Computed values

Crystal	Symmetry	Case	Method	Remark	Result
BeZnSeTe	R3m, No. 160	under uniaxial strain of +4.5% in the [1-100] direction	DFT (LDA)	-	computed smallest direct gap 0.988 eV
MgCu2SiSSe3	Cm, No. 8	-	DFT-r2SCAN	-	electron effective mass 0.19 electron masses
InY2AlN4	I-4, No. 82	-	DFT-HSE06	without LO-TO splitting	highest zone-center phonon 634 cm⁻¹
Pb3Sn2SeTe4	I4mm, No. 107	-	PET-OMAD-S (machine-learned potential)	-	volume 31.5 Å³ per atom